rock-salt GeC (Fm-3m), (001) surface, 6.5 Å film by revPBE (remark: doubtful: it includes the strain energy of another functional's geometry) -> surface energy σ 0.49 J/m^2